Within DFT (PBEsol), Ti₃InN (Pmmm) is found to have a computed bandgap energy of 0.00 eV.
Within hybrid DFT (HSE06), SrLi₂ (P6/mmm) is found to have a computed bandgap energy of 0.00 eV.
Within hybrid DFT (HSE06), GeSi₂ (P3̄m1) (at 0.5 GPa) is found to have a computed bandgap energy of 1.11 eV.
HfCo₃ (Pm3̄m) was studied in DFT (PBEsol), where its computed bandgap energy equals 0.00 eV.
In3GaTeS3 (Pm) was studied in hybrid DFT (HSE06), where its computed bandgap energy equals 1.80 eV.
Within hybrid DFT (HSE06), B₅N₃PAs (Imm2) (shear strain of +1.5% between the [001] and [100] directions) is found to have a computed bandgap energy of 1.20 eV.
Within r²SCAN-L, MgScAu2 (Fm-3m) is found to have a computed bandgap energy of 0.00 eV.
sodium metaborate (NaBO₂) (Cmc2₁) (+3% axial strain in the [010] direction) was studied in DFT (r2SCAN), where its computed bandgap energy equals 4.90 eV.
SrCa₂Sb₂ (P3̄m1) was studied in DFT (PBEsol), where its computed bandgap energy equals 1.07 eV.
Within DFT (LDA), BCl (P4₂/nmc) (at 1.5 GPa) is found to have a computed bandgap energy of 2.11 eV.
Fr₂Ag₃I₂Br₃ (C2/m) was studied in DD-PBE0, where its computed bandgap energy equals 4.16 eV.
ordered PtS₀.₅Se₁.₅ (Cm) (at 6 GPa) was studied in MS-PBEl, where its computed bandgap energy equals 0.00 eV.